Ba2NF (space group R-3m) was studied in DFT (r2SCAN), where its lattice parameter along the a axis equals 3.992 Å, its c-axis length equals 19.89 Å, its calculated density equals 5.582 g/cm3 and its ⟨d_NN⟩ equals 2.797 Å. Within DFT (r2SCAN), ScMo5 (space group #12) (pressure: 12 GPa) is found to have a lattice parameter along the a axis of 9.973 Å, a b of 3.128 Å, a c-axis length of 6.254 Å, a calculated density of 9.418 g/cm3, a ⟨d_NN⟩ of 2.671 Å and a smallest first-neighbour distance of scandium of 2.767 Å. Within hybrid DFT (HSE06), Mg2AgGaTe4 (space group I-42m) (+1.5% uniaxial strain along [001]) is found to have a lattice parameter along the a axis of 6.403 Å, a c-axis length of 12.67 Å, a calculated density of 4.711 g/cm3, a ⟨d_NN⟩ of 2.702 Å, a smallest first-neighbour distance of magnesium of 2.795 Å and a largest Mg–ligand distance in the first coordination shell of 2.795 Å. Mg4SSe2Te (space group P-4m2) (-1.6% uniaxial strain along [110]) was studied in DFT (r2SCAN), where its lattice parameter along the a axis equals 4.245 Å, its c-axis length equals 11.96 Å, its calculated density equals 3.197 g/cm3, its ⟨d_NN⟩ equals 2.566 Å, its smallest first-neighbour distance of selenium equals 2.577 Å and its largest Se–ligand distance in the first coordination shell equals 2.585 Å. Within DFT (r2SCAN), YNiB2 (space group #38) (pressure: 4 GPa) is found to have a lattice parameter along the a axis of 3.773 Å, a b of 4.761 Å, a c-axis length of 5.898 Å, a calculated density of 5.305 g/cm3, a ⟨d_NN⟩ of 1.953 Å and a smallest first-neighbour distance of yttrium of 2.693 Å. Ti6Mn3TlIn2 (space group #65) was studied in DFT (r2SCAN), where its lattice parameter along the a axis equals 4.346 Å, its b equals 13.04 Å, its c-axis length equals 6.789 Å, its calculated density equals 7.649 g/cm3 and its ⟨d_NN⟩ equals 2.667 Å. La4Ru4Si3Ge (space group I4mm) was studied in DFT (r2SCAN), where its lattice parameter along the a axis equals 6.036 Å, its c-axis length equals 14.35 Å, its calculated density equals 7.096 g/cm3, its ⟨d_NN⟩ equals 2.652 Å, its smallest first-neighbour distance of lanthanum equals 3.078 Å and its largest La–ligand distance in the first coordination shell equals 3.769 Å. Na3Ag3Sb2 (space group R-3m) (-1% uniaxial strain along [0001]) was studied in hybrid DFT (HSE06), where its lattice parameter along the a axis equals 5.787 Å, its c-axis length equals 21.80 Å, its calculated density equals 5.011 g/cm3, its ⟨d_NN⟩ equals 2.957 Å, its smallest first-neighbour distance of antimony equals 2.729 Å and its largest Sb–ligand distance in the first coordination shell equals 2.729 Å. Within DFT (r2SCAN), Nb4Rh4Sn3Sb (space group #215) (ε_biax = -0.5% in the (111) plane) is found to have a lattice parameter along the a axis of 6.158 Å, a calculated density of 8.968 g/cm3, a ⟨d_NN⟩ of 2.656 Å, a smallest first-neighbour distance of tin of 2.673 Å, a largest Sn–ligand distance in the first coordination shell of 2.680 Å and a strain component in the direction normal to (111) of 0.492 %. CdZn3Se3Te (space group #156) was studied in DFT (r2SCAN), where its lattice parameter along the a axis equals 4.137 Å, its c-axis length equals 13.81 Å, its calculated density equals 5.460 g/cm3, its ⟨d_NN⟩ equals 2.514 Å, its smallest first-neighbour distance of cadmium equals 2.628 Å and its largest Cd–ligand distance in the first coordination shell equals 2.741 Å. Sr3Ca5As4 (space group C2) was studied in DFT (r2SCAN), where its lattice parameter along the a axis equals 6.613 Å, its b equals 16.18 Å, its c-axis length equals 6.610 Å, its calculated density equals 3.582 g/cm3, its ⟨d_NN⟩ equals 3.035 Å and its β angle of the conventional unit cell equals 90.26 degrees. Na2YBiTe4 (space group #10) was studied in DFT (r2SCAN), where its lattice parameter along the a axis equals 7.749 Å, its b equals 4.455 Å, its c-axis length equals 7.950 Å, its calculated density equals 5.463 g/cm3, its ⟨d_NN⟩ equals 3.149 Å and its β angle of the conventional unit cell equals 108.9 degrees. Within DFT (r2SCAN), BaMg2InGa (space group #42) is found to have a lattice parameter along the a axis of 6.780 Å, a b of 6.809 Å, a c-axis length of 12.06 Å, a calculated density of 4.421 g/cm3, a ⟨d_NN⟩ of 2.961 Å and an average distance d_avg from Ba to the 16 nearest atoms of 3.759 Å. Within DFT (r2SCAN), KVOBr3Cl (space group #1) (remark: doubtful: two programs disagree under PBEsol) is found to have a lattice parameter along the a axis of 4.264 Å. Within DFT (r2SCAN), Cu3Ni3Sn2 (space group #69) (ε_biax = -1.5% in the (100) plane) is found to have a lattice parameter along the a axis of 7.449 Å, a b of 7.380 Å, a c-axis length of 7.593 Å, a calculated density of 9.613 g/cm3, a ⟨d_NN⟩ of 2.622 Å and a smallest first-neighbour distance of copper of 2.622 Å. In the lab, MgTe (hexagonal, P63mc) at ambient pressure shows a density of 3.86 g/cm³. MgTe (space group P42/mnm) (at 2 GPa) was studied in DFT-PBEsol, where its lattice parameter along the a axis equals 7.509 Å, its c-axis length equals 4.654 Å, its calculated density equals 3.845 g/cm3, its ⟨d_NN⟩ equals 2.724 Å, its smallest first-neighbour distance of magnesium equals 2.724 Å and its largest Mg–ligand distance in the first coordination shell equals 2.761 Å.